Calculated properties

1. heavily Ce-doped ZnO (P6₃mc) at a doping level of 8.8×10²⁰ cm⁻³ (2.08% of Zn replaced), periodic array of neutral dopants, undoped r2SCAN lattice, site symmetry m, no SOC: LAK on r2SCAN geometries (remark: not checked against measurements; another form is close in energy, and other methods may prefer it; the relaxation didn't fully converge) share of the conduction band edge on Ce 1.0 %, spin splitting of the conduction band edge (minority minus majority) 0.007 eV
2. MgZnO2 (Pmc21) with Ce on 3.12% of the Mg sites (6.6×10²⁰ cm⁻³), ordered alloy, periodic array of neutral dopants, at the undoped r2SCAN lattice, no spin-orbit coupling: TASK on r2SCAN geometries (remark: not checked against measurements) share of the conduction band edge on Ce 3.9 %, spin splitting of the conduction band edge (minority minus majority) 0.027 eV